formula & symmetry & case & functional & remark & result \\
\hline
ordered MnS$_{0.5}$Se$_{0.5}$ & R-3m, no. 166 & - & PBEsol & not the ground state & net magnetization 2.07 μB/atom \\
Al1 Ga2 P3 & P3m1, no. 156 & +2% biaxial strain in the (0001) plane & GFN1-xTB (tight binding) & - & V/N 22.8 Å³/atom \\
La1 Na1 O6 Zr2 & Imm2, no. 44 & +2% uniaxial strain along [010] & PBEsol & without LO-TO splitting & maximum zone-center phonon frequency (no LO-TO splitting) 778 cm^-1 \\
O4 Si1 Zn2 & I4/mmm, no. 139 & - & PBE & doubtful & directionally averaged hole effective mass (harmonic mean) 1.633 m_e \\
ZnMg & P4/mmm & - & PET-OMAD-S (machine-learned potential) & doubtful & G$_H$ 22.48 GPa; VRH Young's modulus 59.12 GPa; ν (Hill average) 0.315; polycrystalline longitudinal elastic wave velocity v$_l$ 4.386 km s⁻¹; polycrystalline transverse sound velocity 2.280 km s⁻¹; elastic Debye temperature θ$_D$ 294.2 K \\
K1 La1 Se6 Ti2 & P4/mmm, no. 123 & - & PBE & - & DOS within ~0.2 eV of E$_F$ 0.321 states/eV per atom \\
Al1 Bi2 Fe1 O6 & Fm-3m, no. 225 & - & PBEsol & - & mass density 9.337 g/cm^3; average nearest-neighbor distance 2.034 Å; lattice constant a 7.516 Å; average Fe-site bond length (6 nearest neighbors) 1.880 Å \\
In3Ga2AlAs6 & P-4m2 & +2.4% uniaxial strain along [100] & PET-OMAD-S+D3(BJ) (machine-learned potential) & - & V/N 24.9 Å³/atom \\